Computed values

When tetragonal Ta4VSi3 [I4/mcm, no. 140] is calculated with r²SCAN, the magnetic moment per atom is 0.00 μB per atom.
We ran r²SCANh on RuGa15Bi8P8 [P1] and found that its magnetic moment per atom is 0.00 μB per atom.